Simulation summary

Compound  Space group  System  Functional  Remark  Result
MgAl2Se4  I-42m  -  PET-MAD-S 1.6 (machine-learned potential)  -  isotropic shear modulus μ (Hill approximation) 21.81 GPa; aggregate Young's modulus Y (VRH) 55.48 GPa; C11 63.47 GPa; C12 44.46 GPa; C13 25.93 GPa; C33 53.07 GPa
orthorhombic CdPb2S3  Immm  under biaxial strain of +1.6% in the (001) plane  DFT-r2SCAN  -  wavenumber of the lowest-lying optical phonon at the Brillouin zone centre (negative if imaginary) -65.52 cm-1; mean high-frequency relative permittivity 11.40; polarization-averaged long-wavelength refractive index 3.376
orthorhombic SrAu2GeSn  Imm2  -  PBEsol+D3  doubtful: it includes the strain energy of another functional's geometry  enthalpy of formation -0.54 eV per atom
Al4Se4BrClI2  P1  -  MACE-MPA-0+D3(BJ) (machine-learned potential)  -  bulk modulus B0 14 GPa
SnSi9  Imm2  -  DFT-PBEsol  -  Debye temperature from elastic constants 519.0 K
trigonal Pb5SnS4Se2  P-3m1  -  DFT-r2SCAN  without LO-TO splitting  top zone-centre optical mode 228 cm-1
rhombohedral Y2Se3  R-3m  -  TPSSh  -  calculated Eg (direct) 3.033 eV
hexagonal Ag3Cu  P63/mmc  -  DFT-PBEsol  -  ρ(300 K) 2.8 uOhm cm
tetragonal Li2Be2PSb  P4mm  -  DFT-PBEsol  -  enthalpy of formation -0.36 eV per atom
rhombohedral HfNbSiN  R3m  -  DFT-PBEsol  -  wavenumber of the lowest-lying optical phonon at the Brillouin zone centre (negative if imaginary) 130.7 cm-1
monoclinic Sr2AgAuO4  C2/m  -  SevenNet-l3i5 (machine-learned potential)  -  cell volume per atom 16.3 Å³ per atom
tetragonal SrRu2GeAs  I4mm  -  DFT-PBEsol  -  N(E) within ~0.4 eV of EF 0.488 states/eV per atom; highest Γ-point phonon frequency of the simulation cell 281.0 cm-1